Calculated properties

1. α-cristobalite SiO2(101) with a single-silanol density of 4.9 nm⁻², reaction O-AlH2(NMe3)* + NH3 → O-AlH(NH2)(NMe3)* + H2 (co-reactant's ligand exchange; following O-H* + AlH3(NMe3) → O-AlH2(NMe3)* + H2; the grafted Al is bonded to one O of the surface), periodic cell with a 1.63 nm² cross section: HSE06-D3(BJ)//r2SCAN+rVV10 (remark: r2SCAN+rVV10 missed its lab check on barriers; a barrierless path may exist) intrinsic activation energy (adsorbed state to transition state) 0.50 eV, transition-state energy relative to the separated reactants -0.11 eV, ΔE‡_rev (adsorbed products → TS) 0.84 eV
2. In-Zn-O in the amorphous phase (In:Zn at. ratio 1:2), O atom (bonded to 1 In and 2 Zn; 1.42 Å from the defect) at interstitial H (charge +1; as a hydroxyl; nearest metals Zn at 2.4 Å, Zn at 2.4 Å, Zn at 2.5 Å, Zn at 2.6 Å and In at 2.6 Å): DFT-r2SCAN (remark: not checked against measurements; a learned potential made the glass; without the cell's charged background, about 0.2 eV higher per unit of positive charge; with the core hole its sign may differ) initial-state contribution to the O 1s binding energy shift from the average over O atoms in the defect-free film 0.49 eV, initial-state contribution to the O 1s binding energy shift, referenced to the same atom with no defect present 0.51 eV
3. clean GaN(10-10), ordered monolayer of the alcohol C18H38O (R-OH → RO* + H*, R = octadecyl, H* on a surface anion), coverage 4.06 molecules nm⁻², 2 per surface cell: BEEF-vdW on rev-vdW-DF2 geometries (remark: this kind of calculation missed its lab check; such changes were mostly too negative) WF shift vs. uncoated substrate (flat-band vacuum-level step) -0.22 eV
4. rhombohedral LaAlO3 in R-3c, F on O's site next to N on O's site, in its lowest form at each charge: DD-r2SCAN (remark: rough, as the host's stress is far from linear; not checked against measurements) lowest principal elastic dipole moment at charge 0 (positive sign: defect expands the lattice) 1.6 eV, middle principal value of the elastic dipole tensor P_ij at q = 0 (positive = expands the crystal) 2.8 eV, largest principal value of the elastic dipole tensor in charge state 0 (positive for lattice expansion) 7.9 eV
5. T-phase (P42/nmc) HfO2 (100) film with 8 layers of metal ions and vacuum on both sides, top and bottom surfaces each with 1 × (3 O removed, 2 N put in their place) per 37 Å² in-plane cell, indices in the 3.6 × 3.6 × 5.2 Å basis: r2SCAN+rVV10 (remark: not checked against measurements; it may have no barrier to the lower form; only metastable) relative energy (vs. this slab's lowest-energy structure found) 55 meV per cation
6. [WO(C6H4O2)(OH)(H2O)2] (solvent: water), distorted octahedral, doublet, ligand bound by 2 phenolic O; ligand, in any protonation state: catecholate: ωB97M-V/SMD//B3LYP-D4 with no outer waters N_α − N_β on W 0.97
7. cristobalite-like GeSe2 in I-42d, Ru on Ge's site: G0W0 from r2SCAN + r2SCAN+rVV10 relaxation energies (remark: less sure for a partly filled d or f shell; a lower state may be missing; not converged with the cell's size; not checked against measurements) (-/0) charge transition level above the VBM 1.67 eV
8. F ingress at the Si-terminated (021) face of ZrSi2, axes c < a < b, 1.6 F atoms/nm², from its most stable site up to 2.58 Å deep to that 2.58 to 5.16 Å deep: rev-vdW-DF2 (remark: not checked against measurements; the saddle leads to a state with a displaced host atom) effective barrier for the overall process, ZPE not included 0.82 eV, zero-point energy correction to the barrier -0.01 eV, pre-exp. factor (300 °C) 4.5e+12 s⁻¹
9. gas-phase oxidative addition Ir(MeCp) + GeH4 → IrH(GeH3)(MeCp): ωB97M-V//ωB97X-D3(BJ) (remark: this method missed its lab check on transition metals' reaction enthalpies; strong spin-orbit coupling is left out) 298 K reaction enthalpy -304.0 kJ/mol, Gibbs free energy of reaction at 100 °C and 1 bar -245.5 kJ/mol, Gibbs free energy of reaction at 200 °C and 1 bar -229.3 kJ/mol, Gibbs free energy of reaction at 300 °C and 1 bar -213.2 kJ/mol, Gibbs free energy of reaction at 400 °C and 1 bar -197.3 kJ/mol
10. reaction ScCp2* + H* → Sc(Cp)* + CpH* on Sc/Si-terminated ScSi(010) (axes c < a < b): RPBE//rev-vdW-DF2 (remark: this method puts whole depositions too far uphill) ΔE_rxn (species adsorbed separately) 1.77 eV
11. gas-phase dissociative ionization e⁻ + Te(NMe2)2 → Te(NMe2) + NMe2⁺ (rearranged) + 2 e⁻: ωB97M-V//ωB97X-D3(BJ) (remark: not checked against measurements) thermodynamic threshold energy at 0 K 7.49 eV
12. H-terminated Ge(111) (one H per surface Ge atom), ordered monolayer of the alkene C20H40 (Ge-H* + R-CH=CH2 → Ge-CH2CH2R*, R = octadecyl): rev-vdW-DF2 (remark: not checked against measurements; a small difference, which magnifies errors) reaction energy per additional molecule as coverage goes from 3.61 to 4.81 nm⁻² (negative if favourable) -3.0 eV
13. aluminum dangling bond with three N neighbours plus an added H atom, near the interface of Si3N4 grown on the polar faces of Al0.25Ga0.75N, cation-polar (0001) Al0.25Ga0.75N/Si3N4 interface #1, site 0.7 Å into Al0.25Ga0.75N: DFT-r2SCAN (remark: one site in one model; shallow levels aren't counted; a lower structure may be missing; a form with H as a separate proton is probably lower) q (E_VBM ≤ E_F ≤ E_CBM, Al0.25Ga0.75N) 0.00 e
14. ZrN(100), starting from the clean surface, with 1.2 N per nm² each exchanged for 2 O, removal of one surface atom as NO(g), lateral cell area of 0.84 nm²: RPBE//r2SCAN+rVV10 (remark: not checked against measurements; an upper bound) removal energy of the most easily removed site found, with surface species providing any ligands 7.21 eV
15. C-type Y2O3, V_O-Si_Y complex, charge state +2, total spin 1/2, Y site with CN = 6 (avg. Y–O 2.28 Å), point group ≈ C1: PBEsol on HSE06 geometries sum of O atomic spin populations 0.33 electrons, sum of Si atomic spin populations 0.01 electrons, sum of Y atomic spin populations 0.66 electrons
16. amorphous multicomponent oxide with In, Ga and Zn cations in a mole ratio of 4:2:3, H atom (neighbours In at 1.80 Å (which has 4 O), Zn at 1.85 Å (3 O); nearest O at 2.80 and 2.81 Å) at an O vacancy holding one H (charge 0; as H on metal; the missing O was bonded to 2 In and 1 Zn; nearest metals Zn at 1.8 Å, In at 1.8 Å, In at 3.3 Å, Ga at 3.5 Å and In at 3.5 Å): HSE06 on r2SCAN geometries (remark: a learned potential made the glass; it may ionize in a larger cell; this form is never the stable one in HSE06) s-like net spin within the atom's PAW radius 0.004 electrons
17. amorphous In-Ga-Zn oxide (In:Ga:Zn = 3:2:1), In atom (bonded to 6 O at 2.11 to 2.39 Å), defect-free, quenched sample 8: LAK on r2SCAN geometries (remark: such values missed their lab check, which had only other elements; a learned potential made the glass) ¹¹⁵In quadrupolar coupling constant C_Q 242 MHz
18. monoclinic Ga1 In1 O4 Zn1 in No. 10, vanadium substitutional on Ga, Ga and Zn ordered in rows, charge 0, spin 1, about Cs symmetry, nucleus: Ga with 5 O at 1.87 to 2.15 Å, 3.09 Å from the atom with the most spin: DFT-HSE06 ⁶⁹Ga quadrupole coupling constant 8.17 MHz, asymmetry parameter η 0.23, local spin population from Voronoi analysis 0.006 electrons, spin-up minus spin-down s occupation in the atom's PAW sphere 0.005 electrons, local p-channel spin population (PAW-sphere projection) 0.002 electrons
19. β-Si3N4(0001) with F and NH coverages of 6.0 and 6.0 nm⁻², respectively, reaction Si* + F* + Hdmae(g) → Si(dmae)* + HF(g) (dmae = 2-dimethylaminoethoxide) at a top Si atom (originally bonded to 3 N and 1 F), lateral cell area of 1.50 nm²: r2SCAN+rVV10 (remark: not checked against measurements) reaction energy of the ligand's uptake 0.13 eV
20. a shorted capacitor of tetragonal (P4mm) BaTiO3 (001) on SrO-ended SrRuO3(001) and under TiN(001), 17 cation planes thick, ending in TiO2, cubic perovskite SrRuO3 and rock-salt TiN strained to fit the film, abrupt single-domain model, polarized away from the top interface, reached by spontaneous reversal from the opposite polarity, at the interface that the polarization points toward: r2SCAN+rVV10 (remark: not checked against measurements; the top electrode is strained by up to 6.1%) 2D density of Ti(film)···O(electrode) close contacts 6.4 per nm², minimum distance between Ti in the film and O in the electrode 1.81 Å, mean contact distance between the film's titanium and the electrode's oxygen atoms 1.81 Å, 2D density of O(film)···Sr(electrode) close contacts 25.4 per nm², minimum distance between O in the film and Sr in the electrode 2.85 Å, mean contact distance between the film's oxygen and the electrode's strontium atoms 2.85 Å
21. the gas-phase protolysis TiCp(OH)2Cl + H2O → TiCp(OH)3 + HCl: transition-state theory with Eckart tunneling on ωB97M-V//ωB97X-D3(BJ) (remark: this method missed its lab check on rates) log10 P_rxn (per collision, T = 100 °C, high-pressure limit) -9.2, log10 P_rxn (per collision, T = 200 °C, high-pressure limit) -8.4, log10 P_rxn (per collision, T = 300 °C, high-pressure limit) -7.9, log10 P_rxn (per collision, T = 400 °C, high-pressure limit) -7.6
22. TaN in P-62m, ε-phase structure, in tension along [2-1-10], other stresses relaxed: DFT-r2SCAN Cauchy stress at 15% tensile strain 52.4 GPa, Cauchy stress at 17.5% tensile strain 56.7 GPa, Cauchy stress at 19% tensile strain 57.7 GPa, Cauchy stress at 19.6% tensile strain 57.9 GPa, Cauchy stress at 20% tensile strain 58.0 GPa, Cauchy stress at 20.6% tensile strain 56.3 GPa
23. gaseous MoCl3F2: ωB97X-D3(BJ) total dipole moment 0.21 D
24. In-Ga-O in the amorphous phase (In:Ga at. ratio 1:5), O atom (bonded to 1 In and 2 Ga; 3.00 Å from the defect) at interstitial H (charge -1; as a hydroxyl; nearest metals Ga at 2.4 Å, In at 2.6 Å, Ga at 2.7 Å, Ga at 2.9 Å and Ga at 2.9 Å): DFT-r2SCAN (remark: not checked against measurements; a learned potential made the glass; metals trap two of the electrons, and in HSE06 such forms are almost never as stable as charge +1; without the cell's charged background, about 0.2 eV higher per unit of positive charge; with the core hole its sign may differ) initial-state contribution to the O 1s binding energy shift from the average over O atoms in the defect-free film -0.56 eV, initial-state contribution to the O 1s binding energy shift, referenced to the same atom with no defect present -1.21 eV